Calculated properties

Within r²SCAN, Pb3SnSTe3 in R3m (+1% uniaxial strain along [0001]) is found to have an energy relative to the unstrained cell of 0.123 meV/atom and a uniaxial stress, positive in tension of 0.187 GPa.

Within optB88-vdW, MgO2 in Pa-3 (-1% biaxial strain in the (001) plane) is found to have an energy relative to the unstrained cell of 1.049 meV/atom and a mean in-plane stress, positive in tension of -2.812 GPa.

SnPtS2Se2 in C2/m (-0.8% uniaxial strain along [001]) was studied in PET-MAD-S 1.6+D3(BJ) (machine-learned potential), where its energy relative to the unstrained cell equals 0.560 meV/atom and its uniaxial stress, positive in tension equals -0.961 GPa.

Zn2PBr in I-42d (-1.5% uniaxial strain along [001], other dimensions held) was studied in GGA-PBEsol, where its energy relative to the unstrained cell equals 1.207 meV/atom and its uniaxial stress, positive in tension equals -1.133 GPa.

BaTiNb2O8 in P-3m1 (+1.5% uniaxial strain along [11-20]) was studied in PET-OMat-S+D3(BJ) (machine-learned potential), where its energy relative to the unstrained cell equals 0.981 meV/atom and its uniaxial stress, positive in tension equals 1.227 GPa.

Within PET-MAD-S 1.6+D3(BJ) (machine-learned potential), HfSn2S5Se in Cm (-4.5% uniaxial strain along [001]) is found to have an energy relative to the unstrained cell of 6.101 meV/atom and a uniaxial stress, positive in tension of -2.040 GPa.

Within r2SCAN+D3(BJ), BiSb3STe5 in Pm (-1.2% uniaxial strain along [001]) is found to have an energy relative to the unstrained cell of 0.414 meV/atom and a uniaxial stress, positive in tension of -0.337 GPa.

Within MACE-MPA-0 (machine-learned potential), CaS in P6_3/mmc (+1% uniaxial strain along [11-20]) is found to have an energy relative to the unstrained cell of 0.570 meV/atom and a uniaxial stress, positive in tension of 0.766 GPa.

wurtzite BeS in P63mc (+1.5% biaxial strain in the (11-20) plane, other dimensions held) was studied in GGA-PBEsol, where its energy relative to the unstrained cell equals 4.290 meV/atom and its mean in-plane stress, positive in tension equals 3.469 GPa.

Within r2SCAN+D3(BJ), AgZnPO4 in I-4 (+1.6% biaxial strain in the (001) plane) is found to have an energy relative to the unstrained cell of 1.052 meV/atom and a mean in-plane stress, positive in tension of 0.767 GPa.

Sn2HfSiO6 in R3 (-2% biaxial strain in the (0001) plane) was studied in r2SCAN+rVV10, where its energy relative to the unstrained cell equals 10.30 meV/atom and its mean in-plane stress, positive in tension equals -5.587 GPa.

Ba2IrZnO6 in Fm-3m (-1% biaxial strain in the (001) plane) was studied in PET-OMat-S (machine-learned potential) (remark: not the ground state), where its energy relative to the unstrained cell equals 1.426 meV/atom and its mean in-plane stress, positive in tension equals -1.682 GPa.

KYS2 in R-3m (+2% biaxial strain in the (11-20) plane) was studied in WC, where its energy relative to the unstrained cell equals 6.064 meV/atom and its mean in-plane stress, positive in tension equals 1.868 GPa.

Within GGA-PBEsol, Hf3Ge3N8 in R-3m (-3% biaxial strain in the (11-20) plane) is found to have an energy relative to the unstrained cell of 24.04 meV/atom and a mean in-plane stress, positive in tension of -10.69 GPa.

CdI2-type SiS2 (+0.75% uniaxial strain along [11-20]) was studied in PET-OMAD-S+D3(BJ) (machine-learned potential), where its energy relative to the unstrained cell equals 0.555 meV/atom and its uniaxial stress, positive in tension equals 1.425 GPa.

Within MACE-MPA-0 (machine-learned potential), ordered Cd0.5Zn0.5S in R3m (-2.4% uniaxial strain along [0001]) is found to have an energy relative to the unstrained cell of 3.755 meV/atom and a uniaxial stress, positive in tension of -2.136 GPa.

orthorhombic perovskite KNbO3 (+1.6% biaxial strain in the (010) plane) was studied in GGA-PBEsol, where its energy relative to the unstrained cell equals 6.608 meV/atom and its mean in-plane stress, positive in tension equals 4.985 GPa.

Ag3VTe4 in P-43m (-1% biaxial strain in the (110) plane) was studied in PET-OMat-S (machine-learned potential), where its energy relative to the unstrained cell equals 0.839 meV/atom and its mean in-plane stress, positive in tension equals -0.346 GPa.

SrVF6 in R-3m (+1% biaxial strain in the (11-20) plane) was studied in SevenNet-l3i5+D3(BJ) (machine-learned potential), where its energy relative to the unstrained cell equals 0.514 meV/atom and its mean in-plane stress, positive in tension equals 0.609 GPa.

LiTiRhPb in F-43m (+1% uniaxial strain along [001], other dimensions held) was studied in PET-OMat-S (machine-learned potential), where its energy relative to the unstrained cell equals 0.745 meV/atom and its uniaxial stress, positive in tension equals 1.457 GPa.

Within GGA-PBEsol, ordered InSb0.75P0.25 in Cm (+1% uniaxial strain along [001]) is found to have an energy relative to the unstrained cell of 0.528 meV/atom and a uniaxial stress, positive in tension of 0.565 GPa.

cubic ZnTe (+1.5% uniaxial strain along [111], other dimensions held) was studied in GGA-PBEsol, where its energy relative to the unstrained cell equals 1.795 meV/atom and its uniaxial stress, positive in tension equals 1.362 GPa.

ordered In0.5Al0.5N in R-3m (+2.4% biaxial strain in the (0001) plane) was studied in GGA-PBEsol, where its energy relative to the unstrained cell equals 17.40 meV/atom and its mean in-plane stress, positive in tension equals 11.02 GPa.

MgCd2WO6 in R3 (+3% shear strain between [0001] and [11-20]) was studied in r²SCAN, where its energy relative to the unstrained cell equals 2.285 meV/atom and its shear stress equals 2.106 GPa.